Computed values

compound  space group  case  functional  remark  result
tetragonal Pb₂TiNbO₆  P4/mmm  Sb_Pb, 1 of 8 replaced  DFT-LDA  -  density of states within about 0.4 eV of the Fermi level 0.324 states/eV per atom
monoclinic NaLiH₆Si₄O₁₂  Cc  -  r²SCAN  -  mean electronic relative permittivity 2.323; long-wavelength refractive index (mean over directions) 1.524
cubic Ca₂AuAg  Fm3̄m  neutral Va_Ag, 32-atom cell, chemical potentials of the pure elements  HSE  doubtful: it includes the strain energy of another functional's geometry  formation energy 0.41 eV
rhombohedral SrCuBi  R3m  Ag_Cu (7-fold site), 1 of 8 replaced  DFT-LDA  -  density of states within about 0.4 eV of the Fermi level 0.214 states/eV per atom
rhombohedral SnAsTe₃  R3m  freestanding sheet, 3 ML  r2SCAN+rVV10  -  cleavage energy 0.38 J/m²
rhombohedral LaYGeSe  R3m  (112̄0) facet, 4.2 Å thin film  r²SCAN  -  ionization energy 3.60 eV
tetragonal SrLa₂Ag  P4mm  Ba_Sr, 1 of 8 replaced  HSE  -  substitution energy 0.06 eV
orthorhombic Sc₂SbBi  Pbcm  (010) facet, 10.8 Å thin film  DFT-LDA  -  work function 4.92 eV